formula, case, theory, remark, result
solid C10H20ClN2Sb (SMILES CC(C)(C)[N]1C=C[N](C(C)(C)C)[Sb]1[Cl]), "molecular crystal, space group Pbca, 8 formula units per primitive cell", r2SCAN+rVV10//rev-vdW-DF2, "the same calculation in rev-vdW-DF2 missed its lab check on differences between like compounds; the crystal's bond lengths may be wrong, to judge by measurements; the molecule's bonding changes as it leaves the crystal", magnitude of the static lattice energy (vibrations neglected) 117.7 kJ/mol; ΔH_sub(298 K) 112.1 kJ/mol
solid Gd(C13H28N3)(C5H5)2 (C13H28N3 has SMILES CC(C)N=C([N-]C(C)C)N(C(C)C)C(C)C), "molecular crystal, space group P21/c, 4 formula units per primitive cell, hypothetical packing copied from the Y analogue", PBE0-D4//rev-vdW-DF2, the same calculation in rev-vdW-DF2 missed its lab check on differences between like compounds, magnitude of the static lattice energy (vibrations neglected) 118.9 kJ/mol; ΔH_sub(298 K) estimated as ΔE_static − 2RT 113.9 kJ/mol; D4 vdW part of the vibrationless sublimation energy 134.5 kJ/mol
sublimation 1/2 Cu2(C6H6F9O3P)4(O2CCF3)2(s) → CuC14F21H12O8P2(g) (C6H6F9O3P has SMILES FC(F)(F)COP(OCC(F)(F)F)OCC(F)(F)F), "molecular crystal, space group P21/c, 2 formula units per primitive cell, an ordered model of a disordered crystal", PBE0-D4//rev-vdW-DF2, the same calculation in rev-vdW-DF2 missed its lab check on differences between like compounds, magnitude of the static lattice energy (vibrations neglected) 161.3 kJ/mol; ΔH_sub(298 K) 156.2 kJ/mol
sublimation Ti2(iPr-amd)2Cl6(s) → Ti2(iPr-amd)2Cl6(g), "molecular crystal, space group P21/c, 2 formula units per primitive cell", r2SCAN-D4//rev-vdW-DF2, the same calculation in rev-vdW-DF2 missed its lab check on differences between like compounds, magnitude of the static lattice energy (vibrations neglected) 163.7 kJ/mol; ΔH_sub(298 K) 160.6 kJ/mol; D4 vdW part of the vibrationless sublimation energy 95.5 kJ/mol
solid La(C12H24N3)3 (C12H24N3 has SMILES CC(C)N=C([N-]C(C)C)N1CCCCC1), "molecular crystal, space group P-1, 2 formula units per primitive cell, hypothetical packing copied from the Ce analogue", r2SCAN-D4//rev-vdW-DF2, the same calculation in rev-vdW-DF2 missed its lab check on differences between like compounds, magnitude of the static lattice energy (vibrations neglected) 162.4 kJ/mol; ΔH_sub(298 K) estimated as ΔE_static − 2RT 157.5 kJ/mol; D4 vdW part of the vibrationless sublimation energy 123.3 kJ/mol
solid Fe(C5H4tBu)(P5), "molecular crystal, space group Pnma, 12 formula units per primitive cell", r2SCAN+rVV10//rev-vdW-DF2, the same calculation in rev-vdW-DF2 missed its lab check on differences between like compounds, magnitude of the static lattice energy (vibrations neglected) 114.2 kJ/mol; ΔH_sub(298 K) estimated as ΔE_static − 2RT 109.2 kJ/mol
Yb2(C5H5)4(NH2)2 sublimation to YbC10H12N vapor (per 1/2 mol of Yb2(C5H5)4(NH2)2), "molecular crystal, space group I222", rev-vdW-DF2, this method missed its lab check on differences between like compounds; this functional's sublimation energies depend on the pseudopotentials, magnitude of the static lattice energy (vibrations neglected) 207.3 kJ/mol; ΔH_sub(298 K) 199.0 kJ/mol
solid Cr(C13H16)(CO)3 (C13H16 has SMILES C1=CC(Cc2ccccc2)CCC1), "molecular crystal, space group P21/c, 4 formula units per primitive cell", r2SCAN-D4//rev-vdW-DF2, the same calculation in rev-vdW-DF2 missed its lab check on differences between like compounds, magnitude of the static lattice energy (vibrations neglected) 128.9 kJ/mol; ΔH_sub(298 K) estimated as ΔE_static − 2RT 123.9 kJ/mol; D4 vdW part of the vibrationless sublimation energy 73.9 kJ/mol
solid Sc(C9H15O2)3 (C9H15O2 has SMILES CCCCC(C(C)=O)=C(C)[O-]), "molecular crystal, space group P-1, 2 formula units per primitive cell, hypothetical packing copied from the Co analogue", PBE0-D4//rev-vdW-DF2, the same calculation in rev-vdW-DF2 missed its lab check on differences between like compounds, magnitude of the static lattice energy (vibrations neglected) 165.6 kJ/mol; ΔH_sub(298 K) estimated as ΔE_static − 2RT 160.7 kJ/mol; D4 vdW part of the vibrationless sublimation energy 183.1 kJ/mol
solid Sr(C13H23)2(thf) (C13H23 has SMILES C=C(C=C([CH2-])C(C)(C)C)C(C)(C)C), "molecular crystal, space group P-1, 4 formula units per primitive cell", PBE0-D4//rev-vdW-DF2, the same calculation in rev-vdW-DF2 missed its lab check on differences between like compounds, magnitude of the static lattice energy (vibrations neglected) 136.8 kJ/mol; ΔH_sub(298 K) estimated as ΔE_static − 2RT 131.8 kJ/mol; D4 vdW part of the vibrationless sublimation energy 155.4 kJ/mol
"solid In(C13H25N2)(C4H9)2 (C13H25N2 has SMILES CC(=CC(C)=NC(C)(C)C)[N-]C(C)(C)C, C4H9 has SMILES [CH2-]C(C)C)", "molecular crystal, space group P21/c, 4 formula units per primitive cell, hypothetical packing copied from the Al analogue", r2SCAN+rVV10//rev-vdW-DF2, the same calculation in rev-vdW-DF2 missed its lab check on differences between like compounds, magnitude of the static lattice energy (vibrations neglected) 139.4 kJ/mol; ΔH_sub(298 K) estimated as ΔE_static − 2RT 134.5 kJ/mol
the sublimation Cu4(C6H14PSe2)4(s) → Cu4(C6H14PSe2)4(g) (C6H14PSe2 has SMILES CC(C)P(=[Se])([Se-])C(C)C), "molecular crystal, space group P21/c, 4 formula units per primitive cell", PBE0-D4//rev-vdW-DF2, the same calculation in rev-vdW-DF2 missed its lab check on differences between like compounds, magnitude of the static lattice energy (vibrations neglected) 212.6 kJ/mol; ΔH_sub(298 K) estimated as ΔE_static − 2RT 207.6 kJ/mol; D4 vdW part of the vibrationless sublimation energy 241.7 kJ/mol
solid Dy(C9H19O4Si2)3(py) (C9H19O4Si2 has SMILES C[Si](C)(C)OC(=O)C=C([O-])O[Si](C)(C)C), "molecular crystal, space group C2/c, 4 formula units per primitive cell", PBE0-D4//rev-vdW-DF2, the same calculation in rev-vdW-DF2 missed its lab check on differences between like compounds; the crystal wasn't fully relaxed, magnitude of the static lattice energy (vibrations neglected) 192.9 kJ/mol; ΔH_sub(298 K) estimated as ΔE_static − 2RT 187.9 kJ/mol; D4 vdW part of the vibrationless sublimation energy 212.7 kJ/mol